AM05 predicts that K2PbSTe in P21/m ([100]–[010] shear strain: +1.2%) has a calculated band gap of 1.17 eV.
M06-SX gives Cd2HgZnSe3S in Pmm2 (+1.2% biaxial strain in the (001) plane) a calculated band gap of 1.30 eV.